| Crystal | Space group | System | Theory | Remark | Result |
|---|---|---|---|---|---|
| AlTi$_{2}$Sr$_{3}$O$_{9}$ | P$\bar{3}$m1 | neutral O vacancy defect (next to 2 Ti), calculated in a cell of 45 atoms | WC | - | electronic density of states near the Fermi level (within about 0.4 eV) 0.264 states/eV per atom |
| ordered CdSe$_{0.625}$Te$_{0.375}$ | P3m1 | neutral Se vacancy defect (site 4 of 5), calculated in a cell of 48 atoms | HSE06 | - | theoretical maximum bandgap in the neighbourhood of the Fermi energy 1.035 eV; theoretical energy separation between the highest filled and lowest empty states 1.035 eV |
| Pd$_{8}$SbP$_{2}$ (100) surface | C2/m | thickness t = 3.5 Å | PBEsol | - | electronic density of states near the Fermi level (within about 0.2 eV) 0.786 states/eV per atom |
| Ti5Si3 | P63/mcm | Sb substituting for Si, 1 in 18 | PBEsol | - | electronic density of states near the Fermi level (within about 0.4 eV) 0.721 states/eV per atom |
| K2Se5 | C2/m | - | PBEsol | - | E$_{f}$ -0.59 eV/atom |
| Ni$_{3}$Co$_{8}$Rh$_{5}$ | P3m1 | Co-site Pt (site 1 of 8), 4.17% Pt doping | r2SCAN | - | electronic density of states near the Fermi level (within about 0.4 eV) 0.935 states/eV per atom; spin polarisation near the Fermi level -43.18 %; total spin magnetic moment of the cell 56.23 μ_B; maximum atom-resolved spin moment 2.024 μ_B |
| Ti3Ga2N | P4132 | neutral Ga vacancy, 24-atom cell | r2SCAN+SOC | - | electronic density of states near the Fermi level (within about 0.4 eV) 0.798 states/eV per atom |
| BiSr$_{8}$Sb$_{5}$ | I$\bar{4}$ | neutral O interstitial defect, calculated in a cell of 28 atoms | PBEsol | - | electronic density of states near the Fermi level (within about 0.4 eV) 0.542 states/eV per atom |
| Ca$_{2}$PN$_{3}$ (001) surface | Cmce | thickness t = 5.6 Å | HISS | - | electron affinity (EA) 1.41 eV |
| α-UO$_{3}$ (10$\bar{1}$0) surface | P$\bar{3}$m1 | thickness t = 13.0 Å | r2SCAN+D3(BJ) | doubtful: it includes the strain energy of another functional's geometry | surface energy γ 0.86 J m⁻² |
| Mo$_{4}$W$_{3}$Ta | P2/m | - | r2SCAN | - | density 14.49 g/cm^3; average nearest-neighbor distance 2.730 Å; a 2.754 Å; b lattice parameter 8.962 Å; lattice constant c 5.262 Å; lattice angle β of the conventional cell 99.95 degrees |
| PtNi12Sb3 | P4/mmm | Co substituting for Ni (site 5 of 5), 8.33% Co | LDA | - | electronic density of states near the Fermi level (within about 0.4 eV) 1.262 states/eV per atom; spin polarisation near the Fermi level -4.50 %; total spin magnetic moment of the cell 0.637 μ_B; maximum atom-resolved spin moment 0.102 μ_B |
| Zn$_{5}$CdS$_{3}$Se$_{3}$ | Cm | Zn-site B (site 3 of 5), sublattice concentration 1/15 | r2SCAN | doubtful | substitution energy E$_{sub}$ 3.73 eV |
| Mo$_{2}$C | P$\bar{3}$1m | Mo-site Au, sublattice concentration 1/18 | r2SCAN | - | electronic density of states near the Fermi level (within about 0.4 eV) 0.571 states/eV per atom |
| In$_{5}$NAs$_{4}$ | I$\bar{4}$ | In-site Cd (next to 4 As), sublattice concentration 1/20 | HSE06 | - | theoretical energy separation between the highest filled and lowest empty states 0.000 eV |
| Zn$_{3}$ZrSc | - | (010) slab, film thickness ~13 Å, plane indexed on the ordered lattice, Lu replacing the outermost Sc atoms | PBEsol+SOC | - | work function φ 2.93 eV |
| ZnCoZr$_{2}$ | P4/mmm | Zn-site In, sublattice concentration 1/8 | PBEsol | - | substitution energy E$_{sub}$ 0.21 eV |
| Fe7Al | I4/mmm | Si substituting for Al, 1 in 4 | PBEsol+DMFT | - | largest long-lived d-shell local moment in the paramagnetic state 2.205 μ_B; maximum instantaneous local moment of a d shell 2.531 μ_B |
| ordered Sn$_{0.0625}$Si$_{0.4375}$Ge$_{0.5}$ | Pmm2 | neutral Si antisite on the Ge site (site 3 of 6), 32-atom supercell, elemental reference states | MACE-MPA-0 (machine-learned potential) | - | formation energy E$_{f}$ -0.04 eV |
| PbBrI (001) surface | Pnma | thickness t = 10.6 Å | PBEsol | doubtful: the cell's symmetry or starting geometry may have kept it from a lower structure | surface energy γ 0.25 J m⁻² |
| GeSi$_{4}$C | Imm2 | neutral C vacancy defect, calculated in a cell of 30 atoms | GFN1-xTB (tight binding) | - | electronic density of states near the Fermi level (within about 0.4 eV) 0.224 states/eV per atom |
| InCuAg$_{4}$ (010) surface | Amm2 | thickness t = 4.4 Å | PBEsol | - | surface energy γ 1.07 J m⁻² |
| BaMoO4 | P21/m | (001) surface, 22.4 Å film | HSE06 | - | surface energy γ 0.25 J m⁻² |
| CdZnTe2 | P-4m2 | neutral Cd-on-Te antisite (next to 4 Cd), 32-atom cell | r2SCAN+D3(BJ) | - | theoretical energy separation between the highest filled and lowest empty states 0.000 eV |